Calculated properties

compound & space group & functional & calculated density [g/cm^3] & formation energy ΔE$_{cp}$ relative to the most competing phases [meV/atom] & cohesive energy [eV/atom] & electronic density of states at the Fermi level N(E$_F$) [per eV per atom] \\
\hline
BiInK & P4/nmm, #129 & r²SCAN+rVV10 & 5.38 & 57 & 2.40 & 0.28 \\